With HSE, we obtain for Mg3Al2N4 in P63/mmc an atomic volume of 11.4 Å^3/atom. With r²SCAN+rVV10, we obtain for LiY2AgTe4 in P3m1 an atomic volume of 29.9 Å^3/atom. With r²SCAN, we obtain for ScPtGa in Pnma an atomic volume of 17.2 Å^3/atom. With r²SCAN, we obtain for KBa7V4O16TeI in Cm an atomic volume of 20.9 Å^3/atom. With r²SCAN, we obtain for Cs2Ni3Se4 in Ibam an atomic volume of 26.1 Å^3/atom. Calculations on BaPbBiSbO6 in Pmn21 with r²SCAN yield an atomic volume of 16.0 Å^3/atom. Calculations on LiLa3Mg2Ag3As6 in R3 with r²SCAN yield an atomic volume of 23.6 Å^3/atom. Calculations on Be15Sn2Ge15N32 in P1 with r²SCANh yield an atomic volume of 9.5 Å^3/atom. Calculations on ScClF2 in Cmcm with HSE06+D3 yield an atomic volume of 17.0 Å^3/atom. Calculations on Hf3NiAl8 in C2/m with r²SCAN yield an atomic volume of 16.2 Å^3/atom. With r²SCANh, we obtain for CdZnAsI in Pna21 an atomic volume of 30.3 Å^3/atom. Calculations on Sc4Ge3 in I-43d with r²SCAN+rVV10 yield an atomic volume of 19.9 Å^3/atom.